Computed values

* monoclinic zirconia (P2_1/c), Nb-vacancy pair (Nb(Zr)–Va(O)), charge -1, spin 1, on the O site with 4 Zr at a mean 2.21 Å, about C1 symmetry, nucleus: Zr with 7 O at 2.05 to 2.29 Å, 3.43 Å from the atom with the most spin: PBEsol on HSE06 geometries (remark: not checked against measurements) ⁹¹Zr quadrupole coupling constant C_Q -19.6 MHz
* ordered Hf0.5Zr0.5O2 (Pc), F-W pair (F(O)–W(Hf)), polar orthorhombic phase, Hf and Zr in alternate (001) planes, charge 0, spin 3/2, on the O site with 2 Hf and 1 Zr at a mean 2.11 Å, about C1 symmetry, nucleus: Zr with 7 O at 2.04 to 2.25 Å, 3.35 Å from the atom with the most spin: r²SCAN on HSE06 geometries (remark: not checked against measurements) ⁹¹Zr quadrupole coupling constant C_Q 15.6 MHz
* wurtzite aluminum nitride (P6_3mc), Si-Zr pair (Si(Al)–Zr(Al)), charge 0, spin 1, about C1 symmetry, nucleus: Zr with 5 N at 2.12 to 2.67 Å, part of the defect and with the most spin: DD-PBE0 on HSE06 geometries (remark: not checked against measurements) ⁹¹Zr quadrupole coupling constant C_Q 15.7 MHz
* zircon-type ZrSiO4, Al-vacancy pair (Al(Si)–Va(O)), charge +2, spin 1/2, about C1 symmetry, nucleus: Zr with 8 O at 2.10 to 2.28 Å, 2.24 Å from the atom with the most spin: r²SCAN on HSE06 geometries ⁹¹Zr quadrupole coupling constant C_Q 10.3 MHz, spin density integrated over the atom's Voronoi cell -0.013 electrons